First-principles data

With r2SCAN+rVV10, we obtain for reconstructed bare β-Ga₂O₃(010) after substitution of F for O (2.9 O sites per nm², 2 F per site) (1.37 nm² cell) (remark: a rebuilt layer, which a real surface needn't reach; from a provisional projection) an initial-state average ICOHP of the back bonds to O left unbroken, for surface Ga that gains 2 added F neighbors of -5.50 eV and a mean ICOHP of remaining gallium–oxygen back bonds after the modification at surface Ga attached to 2 added F of -4.71 eV.

With PBE0-D3(BJ)//ωB97X-D3(BJ), we obtain for gaseous ZrF3(NMe2) (name: (dimethylamido)trifluorozirconium) (remark: not checked against measurements) an IP_vert of 9.00 eV, an adiabatic ionization energy (AIE) of 8.36 eV, an adiabatic electron affinity of 0.20 eV and a vertical electron detachment energy of the anion of 1.49 eV.

With rev-vdW-DF2, we obtain for the dissociation of SiIN(C(CH₃)(NCH₃))(CH₃)* into Me-amd* and SiI* on Ni/Si-terminated NiSi(111) (Me-amd: N,N'-dimethylacetamidinate) (remark: this method missed its lab check; the surface itself rearranges; a lower path, on which other bonds change too, may exist) an intrinsic activation energy of the surface step, from the adsorbed reactant of 0.49 eV.

Calculations on the reaction OH* + BuPO3H2 → O2P(OH)Bu* + H2O (BuPO3H2 = butylphosphonic acid) on amorphous Al2O3 with 7.2 OH per nm² (1.11 nm² cell) with r2SCAN+rVV10 (remark: not checked against measurements; one patch of a glass that a learned potential made; other bonds change too; the path is probably at a poor site; the slab has a lower form) yield a reaction energy to the adsorbed products, relative to the separated reactants of -1.63 eV, a reaction energy from the separated reactants to the separated products of -0.49 eV and a by-product desorption energy of 1.14 eV.

Calculations on the reaction O-H* + Ru(tmm)(CO)3 → O-Ru(CO)3(tmm·H)* (Ru(tmm)(CO)3 = tricarbonyl(trimethylenemethane)ruthenium) on OH-functionalized 4H-SiC(0001) with one group on each top-layer Si atom (0.98 nm² cell) with HSE06-D3(BJ)//r2SCAN+rVV10 (remark: not checked against measurements; on the hexagonally stacked one of this polytype's two terraces) yield a reaction energy with the products still adsorbed and the surface annealed, referenced to the separated reactants of 0.74 eV.

Calculations on an O atom (bonded to 1 In and 3 Zn; 3.17 Å from the defect) at interstitial H (charge -1; as a hydroxyl; nearest metals Zn at 2.4 Å, Zn at 2.5 Å, Zn at 2.6 Å, In at 2.8 Å and Zn at 3.1 Å) in amorphous In-Ga-Zn-O (In:Ga:Zn = 1:1:2) with DFT (r2SCAN) (remark: such values missed their lab check; a learned potential made the glass; it may ionize in a larger cell; metals trap two of the electrons, and in HSE06 such forms are almost never as stable as charge +1) yield a ¹⁷O quadrupolar coupling constant C_Q of -2.34 MHz and an asymmetry parameter of the nuclear quadrupole interaction of 0.28.

With DFT (r2SCAN), we obtain for an O atom (bonded to 1 In, 1 Ga and 1 Zn; 3.25 Å from the defect) at interstitial H (charge +1; as a hydroxyl; nearest metals Zn at 2.4 Å, Zn at 2.4 Å, In at 2.6 Å, Zn at 2.8 Å and Zn at 2.9 Å) in amorphous In-Ga-Zn-O (In:Ga:Zn = 3:1:1) (remark: not checked against measurements; a learned potential made the glass; without the cell's charged background, about 0.2 eV higher per unit of positive charge; with the core hole its sign may differ) an initial-state O 1s core-level binding energy shift relative to the O average in the defect-free film of 0.29 eV and an initial-state O 1s core-level binding energy shift relative to the same atom in the defect-free structure of 0.06 eV.

With RPBE//rev-vdW-DF2, we obtain for Ni(111) with adsorbed CHCHO (remark: the same calculation in rev-vdW-DF2 missed its lab check) a reaction energy to form it from the gases CH₄, H₂O and H₂ of 3.42 eV.

Calculations on dissociative electron ionisation of isolated W(CO)₂(NO) (products: W(CO)₂, NO⁺, 2 e⁻) with PBE0-D3(BJ)//ωB97X-D3(BJ) (remark: not checked against measurements) yield a thermochemical onset at 0 K of 12.92 eV.

With r2SCAN with HSE06 band edges, we obtain for a Sn_Al center in zincblende aluminium phosphide (F4̄3m, #216) (with the pure elements as reservoirs) (remark: not checked against measurements) a formation energy with the Fermi level at midgap of 1.33 eV and a most stable charge state with the Fermi level at midgap of 1 e.

With hybrid DFT (HSE06), we obtain for an adatom of Hf on free-standing monolayer 2H-MoTe2 (remark: the same atoms are lower as another defect; such values missed their lab check) a transition level ε(0/+) measured from the VBM of 0.89 eV, a transition level ε(0/+) measured down from the CBM of 0.68 eV and an ε(+1/0) vs. vacuum of -4.33 eV.

With ωB97M(2) with measured sublimation enthalpies and rev-vdW-DF2's formation energy of the solid, we obtain for the reaction TiBr4(g) + 3/2 Si2H6(g) → TiSi(s) + 2 SiBr2(g) + 9/2 H2(g) (remark: the same calculation in ωB97M-V missed its lab check) an enthalpy change of the reaction at 298 K of 2.25 eV.

With HSE06 ΔSCF on r2SCAN geometries, we obtain for a random atom in non-crystalline InGaZnO₄ (defect-free) (remark: not checked against measurements; a learned potential made the glass) an average Zn 2p chemical shift for zinc bonded to 5 O (5 sites, relative to the mean zinc binding energy in the defect-free film) of -0.08 eV.

Calculations on trimethylaluminum (TMA) on H-terminated Si(111) (one H per top-layer Si atom) (coverage 0.87 per nm², intact) with HSE06-D3//r2SCAN+rVV10 (remark: not checked against measurements) yield an adsorption energy with respect to half a free trimethylaluminum dimer of -0.03 eV.

Calculations on gaseous Mg(OEt)2 (name: diethoxomagnesium) with binary-encounter-Bethe (BEB) theory on Hartree-Fock orbitals with an ωB97M-V threshold (remark: not checked against measurements) yield an electron-impact TICS at 10 eV of 0.139 Å², an electron-impact TICS at 12 eV of 0.785 Å², an electron-impact TICS at 15 eV of 2.21 Å², an electron-impact TICS at 20 eV of 5.74 Å², an electron-impact TICS at 30 eV of 11.1 Å² and an electron-impact TICS at 50 eV of 15.7 Å².

Calculations on Sn in place of one Ru atom in the top plane of the Ru(0001) surface with rev-vdW-DF2 (remark: this method missed its lab check on pure metals) yield an energy to substitute tin for ruthenium, with solid α-tin and solid ruthenium as reservoirs of -1.78 eV and a solute segregation energy (zero at the corresponding site 4.2 Å deep, negative where this site is more stable) of -2.59 eV.